Within PET-OMAD-S (machine-learned potential), CaPdAu4 [F-43m] is found to have a bulk elastic modulus of 125 GPa.
BeZnSi2As4 [#82] was studied in DFT (PBEsol), where its bulk elastic modulus equals 79 GPa.
LiInO2 [#166] was studied in MACE-MPA-0 (machine-learned potential), where its bulk elastic modulus equals 94 GPa.
Within PET-OMat-S (machine-learned potential), Fe6Ir2RhAu3 [#12] is found to have a bulk elastic modulus of 161 GPa.
Ti2FeH2 [I4/mmm] was studied in HISS, where its bulk elastic modulus equals 193 GPa.
Within PET-OMat-S (machine-learned potential), Ta3Li2 [#139] is found to have a bulk elastic modulus of 50 GPa.
In2SiGeO7 [#74] was studied in DFT (PBEsol), where its bulk elastic modulus equals 227 GPa.
Within PET-MAD-S 1.6+D3(BJ) (machine-learned potential), AuSbS2 [#8] is found to have a bulk elastic modulus of 41 GPa.